DFT results

| crystal | symmetry | method | calculated VBM–CBM gap [eV] |
|---|---|---|---|
| α-zirconium nitride iodide | Pmmn | HSE06 with spin-orbit coupling | 2.0 |